PBE0-D3(BJ)//ωB97X-D3(BJ) predicts that the gas-phase dissociative electron attachment e⁻ + Cu(OMe)2 → Cu(OMe)⁻ + OCH3 (remark: not checked against measurements; the double hybrid and the other functionals disagree) has a thermochemical threshold at 0 K of 1.50 eV.
B2GP-PLYP-D3(BJ)//ωB97X-D3(BJ) predicts that the gas-phase electron-impact dissociative ionization e + AlCl(OSiH₃) → AlCl⁺ + SiH₃O + 2e (remark: not checked against measurements) has a thermochemical threshold at 0 K of 12.93 eV.
r2SCAN-D4//ωB97X-D3(BJ) gives the gas-phase dissociative electron attachment e⁻ + Mo(allyl)(CO)2 → Mo(CO)2 + allyl⁻ (remark: not checked against measurements; a ground state's spin is unsure) a thermochemical threshold at 0 K of 2.47 eV.
CCSD(T)//ωB97X-D3(BJ) predicts that the process LaCl₃(OH₂)(g) + e⁻ → LaCl₂(OH₂)(g) + Cl⁺(g) + 2e⁻ (remark: not checked against measurements) has a thermochemical threshold at 0 K of 18.37 eV.
ωB97M-V//ωB97X-D3(BJ) predicts that electron-impact cracking of SiH₂(OSiH₃) gas to SiH(OSiH₃)⁺ + H + 2e⁻ (remark: not checked against measurements) has a thermochemical threshold at 0 K of 10.67 eV.
ωB97M-V//ωB97X-D3(BJ) predicts that the gas-phase dissociative electron attachment e⁻ + Co(CO)2(NO)(NCMe) → Co(CO)2(NCMe)⁻ + NO (NCMe: acetonitrile) (remark: not checked against measurements; the double hybrid and the other functionals disagree; spin-contaminated) has a thermochemical threshold at 0 K of 1.46 eV.
r2SCAN-D4//ωB97X-D3(BJ) predicts that the gas-phase dissociative ionization e⁻ + MoO2Cl(NH2) → MoOCl(NH2) + O⁺ + 2 e⁻ (remark: not checked against measurements; a ground state's spin is unsure) has a thermochemical threshold at 0 K of 20.45 eV.
r2SCAN-D4//ωB97X-D3(BJ) gives the gas-phase dissociative ionization e⁻ + GaMe(nPr) → Ga(nPr) + CH3⁺ + 2 e⁻ (remark: not checked against measurements) a thermochemical threshold at 0 K of 11.64 eV.
ωB97M-V//ωB97X-D3(BJ) predicts that the gas-phase dissociative electron attachment e⁻ + PdCp(allyl) → PdCp + allyl⁻ (remark: not checked against measurements; a structure keeps a stray imaginary mode) has a thermochemical threshold at 0 K of 2.30 eV.
CCSD(T)//ωB97X-D3(BJ) predicts that the process IrOCl(g) + e⁻ → IrCl(g) + O⁺(g) + 2e⁻ (remark: not checked against measurements; some of this molecule's thresholds have a large triples correction; spin-contaminated) has a thermochemical threshold at 0 K of 19.00 eV.
r2SCAN-D4//ωB97X-D3(BJ) gives the dissociative (e,2e) reaction of gas-phase SbI leading to I⁺ and atomic Sb (remark: not checked against measurements) a thermochemical threshold at 0 K of 12.57 eV.
B2GP-PLYP-D3(BJ)//ωB97X-D3(BJ) gives the gas-phase ion-pair formation e⁻ + CHFClI → CHFI⁺ + Cl⁻ + e⁻ (remark: not checked against measurements) a thermochemical threshold at 0 K of 7.89 eV.
B2GP-PLYP-D3(BJ)//ωB97X-D3(BJ) predicts that dissociative electron attachment to gas-phase SiBrI₃ yielding SiBrI₂⁻ + I (remark: not checked against measurements) has a thermochemical threshold at 0 K of -0.29 eV.
PBE0-D3(BJ)//ωB97X-D3(BJ) predicts that dissociative electron attachment to gas-phase CHF₂Cl yielding CHF₂⁻ + Cl (remark: not checked against measurements) has a thermochemical threshold at 0 K of 3.13 eV.
PBE0-D3(BJ)//ωB97X-D3(BJ) predicts that the ionizing electron–Ru(CO)₅ collision producing Ru(CO)₄ + CO⁺ + 2e in the gas phase (remark: not checked against measurements) has a thermochemical threshold at 0 K of 15.42 eV.
CCSD(T)//ωB97X-D3(BJ) predicts that the gas-phase dissociative ionization e⁻ + MgI(NH2) → MgI⁺ + NH2 + 2 e⁻ (remark: not checked against measurements) has a thermochemical threshold at 0 K of 10.98 eV.
B2GP-PLYP-D3(BJ)//ωB97X-D3(BJ) gives the gas-phase dissociative electron attachment e⁻ + Mo(iPrCp)H2 → MoH2 + iPrCp⁻ (remark: not checked against measurements) a thermochemical threshold at 0 K of 1.91 eV.
PBE0-D3(BJ)//ωB97X-D3(BJ) gives the process CHClI(g) + e⁻ → CHI(g) + Cl⁺(g) + 2e⁻ (remark: not checked against measurements; a ground state's spin is unsure) a thermochemical threshold at 0 K of 16.95 eV.
r2SCAN-D4//ωB97X-D3(BJ) predicts that the gas-phase dissociative ionization e⁻ + AcOEt → CH3C(O)OCH2⁺ + CH3 + 2 e⁻ (parent molecule: ethyl acetate) has a thermochemical threshold at 0 K of 10.77 eV.
CCSD(T)//ωB97X-D3(BJ) predicts that the loss of F⁻ from BaF₂ on gas-phase electron attachment to leave neutral BaF (remark: not checked against measurements) has a thermochemical threshold at 0 K of 2.65 eV.
PBE0-D3(BJ)//ωB97X-D3(BJ) gives the gas-phase dissociative ionization e⁻ + SiHMe(OEt) → SiMe(OEt)⁺ + H + 2 e⁻ (remark: not checked against measurements) a thermochemical threshold at 0 K of 9.99 eV.
CCSD(T)//ωB97X-D3(BJ) predicts that the gas-phase dissociative ionization e⁻ + TiCl2(NMe2) → TiCl(NMe2) + Cl⁺ + 2 e⁻ (remark: not checked against measurements) has a thermochemical threshold at 0 K of 17.93 eV.
r2SCAN-D4//ωB97X-D3(BJ) predicts that the gas-phase dissociative electron attachment e⁻ + TiCp2Me → TiCpMe + Cp⁻ (remark: not checked against measurements) has a thermochemical threshold at 0 K of 2.25 eV.
PBE0-D3(BJ)//ωB97X-D3(BJ) predicts that electron-impact cracking of GaCl₃(NH₃) gas to GaCl₂(NH₃)⁺ + Cl + 2e⁻ (remark: not checked against measurements) has a thermochemical threshold at 0 K of 11.09 eV.